DFT results

According to MS-B86bl, Hf4GaSn [P4/mcc] (1 + 1 superlattice) (remark: doubtful: it includes the strain energy of another functional's geometry) has a formation energy of -0.39 eV atom⁻¹. According to SevenNet-l3i5 (machine-learned potential), Ti2ON [P-62m] (2 + 2 superlattice) has a formation energy of -2.00 eV atom⁻¹. According to SevenNet-0 (machine-learned potential), Hf4MnFeIr2 [P4/mmm] (1 + 1 superlattice) has an average volume per atom of 16.7 Å3/atom. At the DFT-r2SCAN level, LaYRh2In4 [C2/m] (2 + 2 superlattice) shows a density of 8.248 g/cc, an avg. NN distance r_NN of 2.758 angstrom, a cell parameter a of 10.11 angstrom, a unit-cell edge length b of 4.468 angstrom, a lattice constant c of 15.92 angstrom and a lattice parameter β (conventional cell) of 90.00 °. At the DFT (LDA) level, ZrPtSi2 [Cmcm] shows an average DOS within approximately ±0.4 eV of the Fermi level of 0.255 states/eV per atom. According to TASK, CaMg2S3 [P-3m1] has a directionally averaged hole effective mass (harmonic mean) of 0.601 m0. According to PET-OMat-S (machine-learned potential), Ti4GeBCP [P-6m2] (2 + 2 superlattice) has a formation energy of -0.81 eV atom⁻¹. According to optPBE-vdW, Zr2Ir3Ni3 [Pmmm] (remark: doubtful: it includes the strain energy of another functional's geometry) has a formation energy of -0.61 eV atom⁻¹. At the revTPSS level, Cu2C2N2SeS [Pm] (3 + 3 superlattice) shows a conduction-band effective mass of 0.48 m0. At the DFT (LDA) level, a nanosheet of CoSe (two layers, parallel, Se over a hollow) shows an average DOS within approximately ±0.2 eV of the Fermi level of 0.964 states/eV per atom and an interlayer binding energy E_b of the two sheets of 0.208 J/m2. At the HSE03 level, Ti6SnPb [P-3] (3 + 3 superlattice) shows an average DOS within approximately ±0.4 eV of the Fermi level of 1.105 states/eV per atom. At the HISS level, HfTiNb4 [Amm2] (1 + 1 superlattice) shows a calculated bandgap energy of 0.00 eV. According to r²SCAN+D3(BJ), TiZrSSe3 [Pm] has a formation energy of -1.50 eV atom⁻¹. According to DFT-PBEsol, RhAuCd2In2 [P4/mmm] (2 + 2 superlattice) has a calculated bandgap energy of 0.00 eV. According to DFT-r2SCAN, Cs2LaReN4 [I-4] has a conduction-band effective mass of 0.60 m0. According to MS-B86bl, PtIn2 [Fm-3m] has a calculated bandgap energy of 0.00 eV.